Formula & Symmetry & System & Theory & Remark & Overall reaction energy per atom removed [eV] \\
\hline
Cl-terminated (-111) surface of monoclinic HfO2 with 9.2 Cl atoms per nm² & - & reaction Hf* + 4 Cl* + CH3SH(g) → Hf vacancy + HfCl3(SCH3)(g) + HCl(g) at a top Hf atom (originally bonded to 4 O and 3 Cl), surface unit cell of 1.31 nm² & ωB97M-V//r²SCAN+rVV10 & r2SCAN+rVV10 missed its lab check on which materials etch; includes the strain of a crowded layer; may include a rearrangement of the surface & 2.47 \\
bulk AlF3 crystal & R-3c & etch reaction AlF3(s) + 3 H2(g) → AlH3(g) + 3 HF(g) & ωB97M-V//r²SCAN+rVV10 & only r2SCAN+rVV10 has a lab check's verdict & 8.31 \\
LaF3(0001) & - & reaction La* + 3 F* + 3 CH3OH(g) → La vacancy + La(OCH3)3(g) + 3 HF(g) at a top La atom (originally bonded to 9 F), 1.33 nm² cell & RPBE//r²SCAN+rVV10 & r2SCAN+rVV10 missed its lab check on which materials etch & 5.09 \\
5-fold site on the ScF3(100) surface & - & reaction Sc* + 3 F* + 2 SiBr4(g) → Sc vacancy + ScFBr2(g) + 2 SiFBr3(g) at a top Sc atom (originally bonded to 5 F), surface unit cell of 1.62 nm² & RPBE//r²SCAN+rVV10 & r2SCAN+rVV10 missed its lab check on which materials etch; the vacancy's form may be peculiar to r2SCAN+rVV10 & 3.98 \\
ZrF4(100) in the β phase & - & reaction Zr* + 4 F* + 4 HCOOH(g) → Zr vacancy + Zr(HCOO)4(g) + 4 HF(g) at a top Zr atom (originally bonded to 6 F), surface unit cell of 1.54 nm² & rev-vdW-DF2//r²SCAN+rVV10 & r2SCAN+rVV10 missed its lab check on which materials etch & 3.60 \\
HfF4(100) plus one HfF4 unit & - & reaction Hf* + 4 F* + HI(g) → HfF3I(g) + HF(g) at the added Hf atom (originally bonded to 6 F), surface unit cell of 1.52 nm² & ωB97M-V//r²SCAN+rVV10 & r2SCAN+rVV10 missed its lab check on which materials etch & 2.48 \\
5-fold site on the GaF3(01-12) surface & - & reaction Ga* + 3 F* + 3 Hacac(g) → Ga vacancy + Ga(acac)3(g) + 3 HF(g) at a top Ga atom (originally bonded to 5 F), surface unit cell of 2.01 nm² & RPBE//r²SCAN+rVV10 & r2SCAN+rVV10 missed its lab check on which materials etch & 2.12 \\
bulk In2O3 & Ia-3 & etch reaction 1/2 In2O3(s) + 3 HCl(g) + N2H4(g) → InCl3(N2H4)(g) + 1.5 H2O(g) & HSE06-D3(BJ)//r²SCAN+rVV10 & only r2SCAN+rVV10 has a lab check's verdict; the last uptake includes an O atom's return to its site & -1.61 \\
amorphous-phase Al2O3, θ(F) = 7.2 nm⁻² & - & reaction Al* + 3 F* + 3 Si(CH3)3(OCH3)(g) → Al vacancy + Al(OCH3)3(g) + 3 SiF(CH3)3(g) at a top Al atom (originally bonded to 2 O and 2 F), surface unit cell of 1.11 nm² & HSE06-D3(BJ)//r²SCAN+rVV10 & r2SCAN+rVV10 missed its lab check on which materials etch; one patch of a glass that a learned potential made; the surface is metastable, as it has a lower form & 3.16 \\
fluorinated β-Ga2O3(010), with 11.6 F per nm² & - & reaction Ga* + 3 F* + 3 SiH4(g) → Ga vacancy + GaH3(g) + 3 SiH3F(g) at a top Ga atom (originally bonded to 3 F and 2 O), 1.37 nm² cell & r²SCAN+rVV10 & this method missed its lab check on which materials etch; the surface is metastable, as it has a lower form & 3.45 \\
bulk InF3 & R-3c & etch reaction InF3(s) + 3 HBr(g) → InBr3(g) + 3 HF(g) & RPBE//r²SCAN+rVV10 & only r2SCAN+rVV10 has a lab check's verdict & -0.37 \\
bare wurtzite ZnO(10-10) & - & reaction Zn* + 2 HCl(g) + 2 PMe3(g) → Zn vacancy holding 2 H + ZnCl2(PMe3)2(g) at a top Zn atom (originally bonded to 3 O), 1.34 nm² cell & RPBE//r²SCAN+rVV10 & not checked against measurements & -2.85 \\